Calculated properties

1. Sc2O2BrCl (space group Pmm2): r2SCAN ⟨ε∞⟩ 3.60, ⟨ε_static⟩ 8.7, average polar optical phonon (POP) energy 59 meV, ⟨ħω_ph⟩ 36 meV